First-principles data

WMoTe3Se, freestanding sheet
functional: TPSS
remark: doubtful
EA: 3.6 eV

LaAu9Zn3 (space group P-1), neutral Au vacancy (12-fold site), 26-atom cell
functional: HSE06
near-Fermi-level density of states (DOS, window half-width ≈ 0.4 eV): 0.291 states/eV per atom

Cd3Zn2Se2Te3 (space group R3m), (11-20) surface, 4.4 Å film
functional: HISS
calculated band gap Eg: 3.1 eV

Rh2CuAgAl8 (space group P-1), neutral interstitial O, 24-atom host supercell
functional: HSE06
near-Fermi-level density of states (DOS, window half-width ≈ 0.4 eV): 0.208 states/eV per atom